## TlMnCrSe3 (P21/m)
r2SCAN meta-GGA results
mean Bader charge (Tl): 0.61 e
mean Bader charge (Mn): 0.99 e
mean Bader charge (Cr): 1.24 e
mean Bader charge (Se): -0.95 e